Within r2SCAN, Ti at the Cu/TaN coincidence phase boundary, (111) plane of Cu against the N-terminated (0001) plane of WC-type TaN (most stable solute position, Γ = 1/0.66 atoms/nm², 4:3 interface supercell, twisted by 30°, TaN lattice strained -0.6% and -0.6%) (remark: an idealized interface, with no sites tried inside the TaN; the two sides sheared, so it depends on the coverage) is found to have a distance from the Ti solute to the nearest N atom of 1.93 Å, a distance from the Ti solute to the nearest Cu atom of 2.54 Å, a QTAIM charge of the Ti solute of 1.71 e, a Hirshfeld-projected local moment on the Ti impurity atom of 0.00 μB and a titanium solute atomic volume from Voronoi analysis of 10.8 Å3.